Simulation summary

When the Mn-Co-Ni compound Mn2CoNi (P4/mmm) is calculated with WC, the DOS within ~0.2 eV of E_F is 0.823 states/eV per atom, the Fermi-surface average of v_F is 2.467 10⁵ m/s, the spin polarization ratio near the Fermi energy is 47.55 % and the largest local spin magnetic moment μ_spin is 3.176 μB.
When cadmium zinc gallium oxide (CdZnGa4O8) (F-43m) is calculated with PBE, the computed bandgap energy is 2.06 eV.